Calculated properties

* Na<sub>2</sub>S<sub>5</sub>Si<sub>2</sub> (#63), wavelength: 355, thickness: 2000, diameter: 80, bias: 5, gap: HSE06, bands: semilocal, hole mobility: 0.8: a device simulation on DFT inputs (remark: with an input set by hand) photodiode hole mobility μ<sub>h</sub> 0.8 cm2/V·s
* SeSi<sub>8</sub>Te<sub>7</sub> (#160), temperature: 300: HSE06 (remark: k-mesh untested) maximum directional lattice thermal conductivity κ<sub>lat</sub> at room temperature (BTE with HSE06 force constants) 4.41 W m⁻¹ K⁻¹, Tr(κ<sub>L</sub>)/3 of the isotope-pure crystal at room temperature from the phonon Boltzmann equation with HSE06 3.86 W m⁻¹ K⁻¹, lattice contribution to the a-axis thermal conductivity at room temperature (HSE06 + BTE) 4.41 W m⁻¹ K⁻¹, κ<sub>lat</sub> along the b axis at room temperature from the phonon Boltzmann equation in HSE06 4.41 W m⁻¹ K⁻¹, component of the lattice thermal conductivity tensor along c at room temperature (DFT-HSE06, BTE) 2.52 W m⁻¹ K⁻¹
* C<sub>3</sub>NSc<sub>8</sub> (#166): r²SCAN average volume per atom 17.2 Å³/atom
* Mg<sub>2</sub>RhSi (#194): r²SCAN average volume per atom 16.6 Å³/atom